Computed values

crystal	theory	result
B impurity in strained Si(001) under As (ε = +3%, Δμ_As = 0 eV)	VASP (PBE)	clearing potential -0.829 eV; distance to a phase boundary 0.76 eV; segregation energy 0.288 eV
P-containing Ge(001) in equilibrium with a reservoir of Cl at Δμ = −0.05 eV	DFT (r2SCAN)	clearing potential -0.842 eV; distance to a phase boundary 0.76 eV; segregation energy -0.678 eV
Si-containing Ge(001) in equilibrium with a reservoir of Cl at Δμ = −0.05 eV	VASP (PBE)	clearing potential -0.716 eV; mean surface stress -0.123 N/m; distance to a phase boundary 0.60 eV; segregation energy -0.320 eV